Simulation summary

We ran hybrid DFT (HSE06) on Ta3W2V (P4/mmm, No. 123) and found that its lowest zone-centre optic mode frequency (negative when imaginary) is 53.88 cm⁻¹. When BaSrCuO2Se (I4/mmm, No. 139) (biaxial ε∥ = +0.5%, (001) plane) is calculated with PET-MAD-S 1.6 (machine-learned potential), the lowest zone-centre optic mode frequency (negative when imaginary) is 83.04 cm⁻¹. We ran MACE-MPA-0 (machine-learned potential) on YCuGa2Al4 (P4/mmm, No. 123) and found that its isotropic shear modulus μ (Hill approximation) is 47.13 GPa, its E_VRH is 120.5 GPa, its elastic stiffness c11 is 154.9 GPa, its elastic stiffness c12 is 50.04 GPa, its elastic stiffness c13 is 69.60 GPa and its elastic stiffness c33 is 129.0 GPa. When unstrained MnPd (CuAuI type, P4/mmm) is measured, the ordered moment is 4.4 μB (for Mn, 298 K, neutron diffraction). When L10 MnPd (P4/mmm) (-1.5% uniaxial strain along [110]) is calculated with LDA (VWN), the D(E) averaged from about 0.4 eV below to about 0.4 eV above EF is 0.612 states/eV per atom and the max. atomic spin moment ms is 3.793 μ_B. When CsLi2Sb (Pmmn) is calculated with DFT (r2SCAN), the conduction-band effective mass is 0.28 m_e. We ran DFT (r2SCAN) on In3P2N (P3m1, No. 156) and found that its cell volume per atom is 22.2 Å³ per atom. When In2P2S2Te5Se (P1, No. 1) (+1% [010] uniaxial strain) is calculated with PET-OMAD-S (machine-learned potential), the cell volume per atom is 30.1 Å³ per atom. We ran DFT (r2SCAN) on Cu5In (C2/m, No. 12) and found that its cell volume per atom is 13.1 Å³ per atom. When ScZrGa (P4/nmm, No. 129) is calculated with HISS, the D(E) averaged from about 0.2 eV below to about 0.2 eV above EF is 0.604 states/eV per atom. When Ta2WMoC4 (Amm2, No. 38) is calculated with optB88-vdW, the cell volume per atom is 11.1 Å³ per atom. We ran DFT (LDA) on SbBiTeSe2 (Cm, No. 8) and found that its formation energy per atom is -0.21 eV/atom. We ran DFT-PBEsol on In2GaAl2P5 (R3m, No. 160) (under 1 GPa pressure) and found that its theoretical smallest direct gap is 1.027 eV. When HfZrS3Se (Pm, No. 6) is calculated with DFT (LDA), the directionally averaged hole effective mass (harmonic mean) is 0.504 m_e, the isotropic shear modulus μ (Hill approximation) is 30.90 GPa, the E_VRH is 74.95 GPa and the Poisson's ratio (Voigt–Reuss–Hill average) is 0.213. When GaAl3AsP2Sb (Cm, No. 8) is calculated with DFT (r2SCAN), the cell volume per atom is 23.1 Å³ per atom. When Ni5PdSn2 (I4/mmm, No. 139) is calculated with PET-OMAD-S (machine-learned potential), the isotropic shear modulus μ (Hill approximation) is 79.02 GPa, the E_VRH is 206.7 GPa, the maximum phonon frequency at Γ (simulation cell) is 273.3 cm⁻¹, the ΔE_mix vs. Pm-3m Pd3Sn and Pm-3m Ni3Sn is 33.76 meV per atom, the Poisson's ratio (Voigt–Reuss–Hill average) is 0.308 and the vL (polycrystal) is 5.295 km/s. We ran DFT-PBEsol on Na2ZnO2 (I4/mmm, No. 139) and found that its bulk modulus B is 48 GPa.